First-principles data

Within r²SCAN, an O atom (bonded to 1 In, 2 Ga and 1 Zn at 1.87 to 2.49 Å) in InGaZnO<sub>4</sub> (amorphous) (quenched, defect-free, sample ID 3) (remark: such values missed their lab check; a learned potential made the glass; the sign means little, as η is near 1) is found to have a ¹⁷O quadrupole coupling constant (C_Q) of 3.11 MHz and an electric-field-gradient (EFG) asymmetry η of 0.90.